Simulation summary

Within r2SCAN, the 24 In atoms in amorphous oxide of In and Zn in the atomic ratio 1:2 (defect-free, quenched sample 3) (remark: such values missed their lab check, which had only other elements; a learned potential made the glass) is found to have a mean abs(C_Q) of In-115 over all sites of 180 MHz, a ⟨abs(C_Q)⟩ of ¹¹⁵In over the 9 sites with 5 In–O bonds each of 203 MHz and a ⟨abs(C_Q)⟩ of ¹¹⁵In over the 14 sites with 6 In–O bonds each of 169 MHz.
the gas-phase protolysis Sn(CH3)(NH2)3 + NH3 → Sn(NH2)4 + CH4 was studied in ωB97M-V//ωB97X-D3(BJ), where its transmission coefficient κ (Eckart tunneling, highest TS, 100 °C) equals 6.4, its transmission coefficient κ (Eckart tunneling, highest TS, 200 °C) equals 2.7, its transmission coefficient κ (Eckart tunneling, highest TS, 300 °C) equals 1.9 and its transmission coefficient κ (Eckart tunneling, highest TS, 400 °C) equals 1.6.
Within r2SCAN, Ga-doped polar orthorhombic Hf<sub>0.5</sub>Zr<sub>0.5</sub>O<sub>2</sub> (Pca2₁) with Ga on 12.5% of cation sites and charge-compensating vacancies on 3.12% of O sites ((001) film at -2% biaxial strain, one quasi-random Hf14Zr14Ga4O62 cell, uniform polarization reversal with oxygen crossing the cation planes, through Pbcm) (remark: not checked against measurements; includes an atom's hop to another site) is found to have a switching barrier E<sub>b</sub> of 126.5 meV per formula unit, an E<sub>reversed</sub> − E<sub>initial</sub> (dopants fixed in place) of 17.8 meV per formula unit and a spontaneous polarization P<sub>s</sub> (half the switched charge along c) of 75.8 μC/cm2.
Within transition-state theory with Eckart tunneling on PW6B95-D3(BJ)//ωB97X-D3(BJ), the gas-phase transfer of the allyl ligand from CpNi(allyl) to SiCl<sub>4</sub>, yielding CpNiCl and SiCl<sub>3</sub>CH<sub>2</sub>CHCH<sub>2</sub> (remark: not checked against measurements; needs a change of spin, so may be far slower; another path, which needs no crossing of spins, may set the rate) is found to have a common logarithm of the limiting high-pressure second-order rate constant in cm³/(molecule·s) at 100 °C via the triplet pathway of -29.1, a common logarithm of the limiting high-pressure second-order rate constant in cm³/(molecule·s) at 200 °C via the triplet pathway of -26.0, a common logarithm of the limiting high-pressure second-order rate constant in cm³/(molecule·s) at 300 °C via the triplet pathway of -23.9 and a common logarithm of the limiting high-pressure second-order rate constant in cm³/(molecule·s) at 400 °C via the triplet pathway of -22.5.
Within HSE06 ΔSCF on r2SCAN+rVV10 geometries, a surface Si atom (bonded to 3 Si, and to Si of the adsorbate; 1.5 Å below the adsorbate-free surface's top heavy atom) beside reacted Si2H6 (split into H4Si (with no bond to the surface) and FH2Si (with F from the slab, on Si)) on dimerized Si(100) (2×1) with a monolayer of F, one on each dimer atom (coverage 0.85 per nm²) (remark: its lab check passed, but had no case like this; other products may be lower) is found to have an E<sub>B</sub>(Si 2p3/2) (adsorbate-free surface E<sub>vac</sub> = 0, calibrated to one experimental line) of 105.64 eV and an E<sub>B</sub>(Si 2p3/2) − E<sub>B</sub>(substrate Si 2p3/2) of -0.08 eV.
Within r2SCAN, an O atom (bonded to 1 In and 2 Ga at 1.89 to 2.10 Å) in amorphous oxide of In and Ga in the atomic ratio 1:5 (defect-free, quenched sample 4) (remark: such values missed their lab check; a learned potential made the glass) is found to have a ¹⁷O quadrupole coupling C_Q (eQV_zz/h) of 6.13 MHz and an electric-field-gradient (EFG) asymmetry η of 0.36.
Within rev-vdW-DF2, the reaction Ru(CH2CHCH2)2(cod)* → Ru(cyclo[CCH2CH2CHCHCH2CH2CH])(CH2CHCH2)2* + H* on Ru(0001) precovered with 1.9 CH2CHCH2 per nm² (1.59 nm² cell, cod: 1,5-cyclooctadiene) (remark: the barrier may be too high, as the path starts above the reactants' lowest state) is found to have a C-H bond length in the transition state (breaking bond) of 1.34 Å, a ν‡ (magnitude of the imaginary frequency, fixed slab) of 331 1/cm, a net Bader charge of the adsorbate at the transition state of -0.42 e and a ZPE correction to the forward barrier of -0.20 eV.
Within r2SCAN, a Ga atom (bonded to 4 O; 3.22 Å from the defect) at an O vacancy holding one H (charge +1; as H on metal; the missing O was bonded to 3 Ga; nearest metals Ga at 1.7 Å, Ga at 1.9 Å, Ga at 2.8 Å, Ga at 2.9 Å and Ga at 3.2 Å) in Ga<sub>2</sub>O<sub>3</sub> in the amorphous phase (remark: not checked against measurements; a learned potential made the glass; without the cell's charged background, about 0.2 eV higher per unit of positive charge; with the core hole its sign may differ) is found to have an initial-state chemical shift of the Ga 1s binding energy from its mean in the defect-free film of -0.16 eV and a change in the atom's initial-state Ga 1s binding energy on introducing the defect of 0.16 eV.
Within r2SCAN, Sn on the Si site in cubic RuSi in Pm-3m, No. 221 is found to have a QTAIM atomic charge q(Sn) of 0.87 e, a Sn magnetic moment of 0 μB, a relaxation volume ΔV<sub>rel</sub> of 8.8 Å³, a nearest Sn–Ru separation of 2.61 Å and a nearest Sn–Si separation of 2.96 Å.
Pd at the Σ27 (115)[1-10] symmetric tilt grain boundary in fcc Cu (one solute atom per 1.00 nm²) was studied in PBEsol (remark: only its sign in r2SCAN was checked against measurements), where its Rice-Wang change in work of separation per solute atom, solute at its most stable site on either fracture surface (negative if embrittling) equals 0.11 eV.
Within optB88-vdW//rev-vdW-DF2, AlH(CH<sub>3</sub>)<sub>2</sub>* → AlH(CH<sub>3</sub>)* + CH<sub>3</sub>* over NiAl(110) terminated by Al and Ni, Cl precoverage 7.5 nm⁻² (0.94 nm² cell) (remark: the same calculation in rev-vdW-DF2 missed its lab check on clean surfaces' barriers) is found to have a transition-state energy relative to the separately adsorbed products of 0.77 eV, a TS energy vs. gas-phase reactant of -1.27 eV and an E<sub>TS</sub>(covered) − E<sub>TS</sub>(clean), both relative to the gas phase of 0.02 eV.
Within r2SCAN, Re at an Ni site in a-Ni<sub>50</sub>Ta<sub>50</sub> (mean over sites) (remark: not checked against measurements; a learned potential made the glass; only 2 sites gave a value; sites were chosen for an easy hop of the host's atom) is found to have a dopant–vacancy pair binding energy, adjacent Ni vacancy, positive if attractive of 0.23 eV and a ΔE‡ for the hop into a neighboring Ni vacancy of 1.46 eV.
Within rev-vdW-DF2, the reaction AlH2(EtCp)* → AlH2* + (EtCp)* on Al-terminated Ni2Al3(10-11) (remark: this method puts whole depositions too far uphill; an adsorbate's ring lies on the surface, and has nearly left its metal) is found to have a ΔE<sub>rxn</sub> (species adsorbed separately) of -0.54 eV.
Within HSE06 on r2SCAN geometries, an O atom (bonded to 2 Ga and 1 Zn; 2.94 Å from the defect) at interstitial H (charge +1; as a hydroxyl; nearest metals Ga at 2.4 Å, Ga at 2.6 Å, Ga at 2.8 Å, In at 3.1 Å and Zn at 3.1 Å) in a-In–Ga–Zn–O with cation ratio In:Ga:Zn = 2:1:1 (remark: such values missed their lab check; a learned potential made the glass; the sign means little, as η is near 1) is found to have a ¹⁷O quadrupole coupling C_Q (eQV_zz/h) of 4.70 MHz.
A freestanding 0.88-nm-thick (110)-oriented thin film of tetragonal Os<sub>2</sub>Al<sub>3</sub> in I4/mmm, No. 139 (4 atomic layers, 300 K, current along [1-1-1]) was studied in RPBE on rescaled r2SCAN geometries (remark: not checked against measurements), where its G<sub>ball</sub>/W (ΔE<sub>F</sub> = -0.2 eV) equals 6.13 G₀/nm, its G<sub>ball</sub>/W (ΔE<sub>F</sub> = -0.1 eV) equals 6.36 G₀/nm, its G<sub>ball</sub>/W (ΔE<sub>F</sub> = +0.1 eV) equals 5.06 G₀/nm and its G<sub>ball</sub>/W (ΔE<sub>F</sub> = +0.2 eV) equals 4.17 G₀/nm.
Within r2SCAN on HSE06 geometries, the Y–vacancy complex (Y<sub>Al</sub>–V<sub>Al</sub>) in alpha-Al<sub>2</sub>O<sub>3</sub> (charge 0, spin 1/2, about C1 symmetry, nucleus: Al with 6 O at 1.82 to 2.00 Å, 1.87 Å from the atom with the most spin) (remark: a lower, rearranged state exists) is found to have a ²⁷Al quadrupolar coupling constant of -2.33 MHz and an atomic spin population (Voronoi partitioning) of -0.007 electrons.
Within r2SCAN, Al-site-doped AlAs (F-43m) with 3.4×10²⁰ Cd atoms per cm³ (1.56% of that sublattice) (periodic array of neutral dopants, at the undoped r2SCAN lattice, site symmetry -43m) (remark: not checked against measurements) is found to have a ⟨d<sub>NN</sub>⟩ around Cd of 2.598 Å, a displacement of the Cd atom from its ideal lattice site of 0.00 Å and a mean NN distance d<sub>NN</sub> of the replaced atom (undoped host) of 2.459 Å.
Within TASK, an O vacancy with 2 N in place of 2 O beside it near the interface of monoclinic HfO2(001) on amorphous SiO2 (0.7 Å into the monoclinic HfO2 from interface 1) (remark: one site in one model; a metastable level in HSE06; a nearby site is lower; a lower state of another sort isn't counted; the same calculation in HSE06 missed its lab check) is found to have an E(+3/+2) − E<sub>v</sub>, m-HfO<sub>2</sub> of 0.59 eV and an E(+2/+1) − E<sub>v</sub>, m-HfO<sub>2</sub> of 1.16 eV.
Within HSE06 on r2SCAN geometries, an In atom (bonded to 7 O; 3.94 Å from the defect) at an O vacancy holding one H (charge +1; as H on metal; the missing O was bonded to 4 In; nearest metals In at 2.0 Å, In at 2.2 Å, In at 2.3 Å, In at 2.6 Å and In at 3.6 Å) in amorphous In-Ga oxide (In:Ga = 2:1) (remark: such values missed their lab check, which had only other elements; a learned potential made the glass; the sign means little, as η is near 1) is found to have a QCC C_Q for In-115 of -301 MHz.
Within CCSD(T)//ωB97X-D3(BJ), the electron-induced ion-pair dissociation of gaseous CoCl(CO)<sub>3</sub> into CO⁺ and CoCl(CO)<sub>2</sub>⁻ (remark: not checked against measurements; some of this molecule's thresholds have a large triples correction; a ground state's spin is unsure) is found to have a thermodynamic threshold (T = 0 K) of 13.00 eV.
The N–N complex (N<sub>O</sub>–N<sub>O</sub>) in hexagonal La<sub>2</sub>O<sub>3</sub> (charge +3, at a 4-fold site of O, C2h symmetry) was studied in HSE06 at r2SCAN's lattice, where its N-N bond distance at the defect site equals 1.169 Å.
The reaction Si-OH + HBr → Si-Br + H2O of one molecule with one Si-OH bond in amorphous SiO<sub>2</sub> (OH/Si = 1/6, modeled as Si<sub>36</sub>O<sub>75</sub>H<sub>6</sub>) (at one 1.61 Å bond picked for a low transition state, with the attacked Si bonded to 4 O, and the leaving O to 1 H and 1 Si at an angle of 125° to the bond) was studied in PBE0-D3(BJ) on r2SCAN+rVV10 geometries (remark: the glass is a bond-switching model; the highest of 2 saddles), where its theoretical Γ-point band gap of the cell at the transition state equals 6.71 eV.
An Ar interstitial in tetragonal TiAl<sub>3</sub> in I4/mmm, No. 139 (most stable site, Ar takes a site of Al and pushes that atom out, Ar next to 4 Ti and 8 Al, host Al displaced off the lattice sites) was studied in r2SCAN, where its nearest Ar–Ti separation equals 2.73 Å, its nearest Ar–Al separation equals 2.96 Å and its Ar–vacancy distance (vacancy on the nearest ideal Al site) equals 0.02 Å.
Si<sub>2</sub>Cl<sub>6</sub>* → 2 SiCl<sub>3</sub>* over Si-terminated tetragonal MoSi<sub>2</sub>(112) bearing 4.8 Br atoms/nm² (1.24 nm² cell) was studied in optB88-vdW//rev-vdW-DF2 (remark: the same calculation in rev-vdW-DF2 missed its lab check on clean surfaces' barriers; the surface itself rearranges; the layer rearranges into a higher form than its reference, and a lower one may exist; the barrier may be too low, as DFT didn't follow the whole path; DFT didn't follow the whole path), where its E<sub>a</sub> from the adsorbed reactant equals 2.23 eV and its TS energy vs. gas-phase reactant equals 1.68 eV.
Within r2SCAN molecular dynamics, one impact of a neutral 15 eV Ar atom on clean MgO(100) surface (incident along the normal, aimed at a point 0.1 Å from the highest atom, which is O, on a line that passes 0.09 Å from O at the top and 0.10 Å from Mg 2.1 Å below the top, slab at 0 K, depths below the host's highest atom, negative above it) (remark: one trajectory, not a mean) is found to have an instantaneous penetration depth of the projectile at 76.3 fs of -1.71 Å, an instantaneous penetration depth of the projectile at 94.1 fs of -2.36 Å, an instantaneous penetration depth of the projectile at 109.1 fs of -2.96 Å, an instantaneous penetration depth of the projectile at 124.1 fs of -3.59 Å and an instantaneous penetration depth of the projectile at 139.1 fs of -4.21 Å.
Within LAK with a full core hole on r2SCAN geometries, an O atom (neighbours Ga at 1.83 Å (which has 4 O), Zn at 1.92 Å (3 O), Zn at 1.92 Å (4 O); 2.86 Å from the defect) at an O vacancy (charge 0; the missing O was bonded to 1 Ga and 2 Zn; nearest metals Ga at 1.5 Å, Zn at 1.6 Å, Zn at 1.7 Å, Zn at 3.5 Å and Zn at 3.6 Å) in amorphous oxide of Ga and Zn in the atomic ratio 1:1 (1 eV broadening, energy scale calibrated to ZnO's measured peak) (remark: such values missed their lab check; a learned potential made the glass) is found to have an O K-edge XANES onset energy at σ = 0.25 Mb of 531.82 eV, a centroid energy of the O K-edge absorption spectrum between 528 and 548 eV of 538.70 eV, an O K-edge XANES peak energy (peak 1 of 4) of 533.1 eV, an O K-edge absorption peak energy (2nd of 4 peaks) of 534.9 eV, a position of the 3rd of 4 oxygen K-edge X-ray absorption peaks of 536.9 eV and a 4th peak energy in O K-XANES (of 4 peaks) of 544.8 eV.
The band of the rock of NH2 bonded to Si (mixed with the Si-N stretch of NH2 bonded to Si; one mode per cell) at the reacting site after the step N-MoCl4* + NH3 → N-MoCl3(NH2)* + HCl (earlier: MoCl5 binds at N-H and loses Cl as HCl; one surface proton had also moved) on β-Si3N4(0001) with 6.0 NH2 and 6.0 NH per nm² (1.5 nm² cell) was studied in rev-vdW-DF2 (remark: such values missed their lab check in r2SCAN+rVV10; the product may have lower forms), where its harmonic frequency equals 867 1/cm.
Ga on As's site next to Si on As's site in zinc-blende GaAs in F-43m (charge -1, Cs symmetry, local vibrational mode: the 3rd highest of 3) was studied in PBEsol at r2SCAN's lattice (remark: the structure may be metastable in r2SCAN), where its harmonic vibrational frequency (64-site supercell, single k-point) equals 302 1/cm.
the transition state of the gas-phase ligand exchange SiH(N(CH3)2)3 + GeH4 → SiH2(N(CH3)2)2 + GeH3N(CH3)2 (singlet path) was studied in ωB97X-D3(BJ), where its absolute value of the imaginary frequency equals 323 1/cm and its q<sub>Hirshfeld</sub> (first reactant fragment) equals 0.03 e.
Within PBEsol ΔSCF on HSE06 geometries, an In atom (bonded to 5 O at 2.12 to 2.31 Å; 2.9 Å from the defect's centre; 3.5 Å into the amorphous In2O3 from the interface) at an O vacancy with 2 N in place of 2 O beside it (charge +6; 0.7 Å into the amorphous In2O3 from the interface) in a stack of a-HfO<sub>2</sub>/a-In<sub>2</sub>O<sub>3</sub> stack (remark: atoms' shifts narrowly missed their lab check; one small model of the interface; includes a wider rearrangement of the stack; an unsure alignment; atoms move off their sites; the defect has rebonded away from its first site) is found to have a defect-induced shift in the In 3d binding energy of the same atom of 1.20 eV, a ΔE<sub>B</sub>^initial(In 3d) vs. the same atom without the defect of 1.30 eV and a ΔE<sub>B</sub>^final(In 3d), screening term only, vs. the same atom without the defect of -0.10 eV.
Within BEEF-vdW on rev-vdW-DF2 geometries, an ordered monolayer of the carboxylic acid C12H25NO2 (R-COOH → RCOO* + H*, R = 11-aminoundecyl, H* on a surface anion) on bare rutile SnO<sub>2</sub>(110) (2.33 molecules per nm², 1 per cell) (remark: this kind of calculation missed its lab check; sensitive to the slab's thickness; such changes were mostly too negative) is found to have a work function change upon coating (vacuum level shift, no band bending) of -2.40 eV.
Within RPBE on rescaled r2SCAN geometries, a freestanding 1.12-nm-thick (110)-oriented thin film of cubic W in Im-3m, No. 229 (5 atomic layers, with 7 O atoms/nm² adsorbed in an ordered layer on the top face, 300 K, current along [1-1-1]) (remark: not checked against measurements) is found to have a width-normalized ballistic conductance of 12.0 G₀/nm, a Sharvin conductance per unit cross section G<sub>Sh</sub>/A of 0.825 ×10¹⁵ S/m², an area-normalized ballistic conductance relative to bulk of 0.957, a conductivity ratio σ/σ<sub>bulk</sub> assuming equal, constant relaxation times of 0.617 and a ballistic conductance ratio G/G<sub>clean</sub> (same crystallographic direction) of 0.716.